crystal  space group  method  result  observed
NiTiO$_3$  C2  r2SCAN+U  volumetric mass density 4.74 g/cm³  NiTiO3 (hexagonal, R-3): density 5 g/cm³ (298 K)
NbBr$_2$Cl$_2$  Immm  HSE06  calculated minimum direct band gap 2.04 eV  -